Calculated properties

| Crystal | Symmetry | System | observed | Functional | Remark | Result |
|---|---|---|---|---|---|---|
| Mg2ZrPt3 | P4/mmm | substitutional Hf on the Zr site (HfZr), substitution level 1/4 | - | MACE-MPA-0 (machine-learned potential) | - | substitution energy -0.15 eV |
| MgCN2 (magnesium cyanamide) | P6_3/mmc | - | MgCN2 (R-3m): formation enthalpy = -61 kcal/mol (298 K) | PET-OMAD-S (machine-learned potential) | - | formation energy -0.69 eV/atom |
| TiTa2WN4(11-20) surface | P3m1 | 4.3 Å thick film | - | r2SCAN | - | density of states within about 0.2 eV of the Fermi level 0.786 states/eV per atom |
| IrInO4(001) surface | P2_1/c | 5.2 Å thick film | - | r2SCAN | - | mean distance to the nearest neighbour 1.938 Å; distance between the film's outermost nuclei 4.421 Å; shortest distance between two atoms 1.830 Å |
| InGaAlSb3 | Cm | neutral Ga vacancy, 36-atom cell | - | PBEsol | - | theoretical widest gap near the Fermi level 0.260 eV; theoretical gap between filled and empty levels 0.000 eV |
| L21 ScCu2Ga | - | substitutional Lu on the Sc site (LuSc), substitution level 1/8 | - | r2SCAN | - | lattice constant a 6.150 Å; mean distance from the doped site to its 8 nearest neighbours 2.718 Å; change in volume per atom 0.947 % |
| Nb4Sn3(101) surface | I4/mmm | 10.6 Å thick film | - | HSE06 | - | theoretical band gap 0.00 eV |
| Ba3In3Ga2 | P6_3/mmc | neutral Ga monovacancy (VGa), 32-atom cell, chemical potentials of the pure elements | - | r2SCAN+SOC | doubtful: it includes the strain energy of another functional's geometry | formation energy 1.20 eV |
| Ag2CuAl2 | R-3m | - | - | r2SCAN | - | theoretical band gap 0.00 eV |
| Ca3InN3(001) surface | Cmcm | 10.0 Å thick film | - | HISS | - | theoretical smallest direct gap 1.536 eV |
| Mo5CuAl2 | P-4m2 | neutral antisite Cu on the Al sublattice (CuAl), 32-atom supercell | - | PBEsol | - | density of states within about 0.4 eV of the Fermi level 0.655 states/eV per atom |
| LuAlH5F | I4mm | - | - | mTASK | - | electron effective mass 0.91 m_e |
| CdZn2S2Se | P63mc | neutral Se vacancy, 48-atom cell, from the pure elements | - | PET-OMat-S+D3(BJ) (machine-learned potential) | - | formation energy 3.19 eV |
| PbZrO3 | Imma | neutral O interstitial, 30-atom cell | - | r2SCAN+rVV10 | - | net spin moment of the cell 2 μB; largest spin moment on one atom 1.059 μB |
| MoNbAs3 | C2/m | - | - | MACE-MPA-0 (machine-learned potential) | - | volume 18.3 Å³/atom |
| Au6CuAl2(001) surface | Fmmm | 6.2 Å thick film | - | vdW-DF2 | - | work function 4.67 eV |
| MgAl2Se4 | P-42m | substitutional Ga on the Al site (GaAl), substitution level 1/8 | - | optB88-vdW | - | theoretical widest gap near the Fermi level 1.979 eV; theoretical gap between filled and empty levels 1.979 eV |
| AcMnOTe2 | C2/m | - | - | HSE06 | not the ground state | largest spin moment on one atom 4.337 μB |
| ordered MoSSe0.75Te0.25 | P1 | substitutional As on the S site (AsS) (site 1 of 4), substitution level 1/8 | - | HSE06+D3(BJ) | - | substitution energy 1.68 eV |
| La5TlSe2S2 | Cm | - | - | r2SCAN | - | volume 28.7 Å³/atom |
| Sc2HfIr2 | P-3m1 | neutral B interstitial defect (B(i)), 45-atom supercell | - | r2SCAN | - | density of states within about 0.4 eV of the Fermi level 0.563 states/eV per atom |
| Ca4PtAu | - | (101)-oriented slab, around 12 Å thick, {111} surface in the parent cubic setting, substitutional Mg on the outermost Ca sites | - | r2SCAN | - | density of states within about 0.2 eV of the Fermi level 0.363 states/eV per atom |
| CdZn4S3Te2 | Imm2 | (010) surface, 8.1 Å film | - | r2SCAN+D3(BJ)-ATM | - | electron affinity 3.68 eV |
| La6SiGe2Se3 | P-1 | substitutional Sb on the Ge site (SbGe), substitution level 1/6 | - | r2SCAN | - | lattice constant a 4.413 Å; lattice constant b 8.820 Å; lattice constant c 9.864 Å; mean distance from the doped site to its 6 nearest neighbours 3.174 Å; change in volume per atom 0.790 % |